Task: estimate the r²SCAN result for Nb2TaGe6 (No. 21).
Answer: λ_e-ph 0.688 and electron mean free path at 300 K 4.202 nm

Q: What does r²SCAN give for Ta2WMoC4 (Amm2)?
A: The λ_e-ph is 0.931 and the electron mean free path at 300 K is 2.350 nm.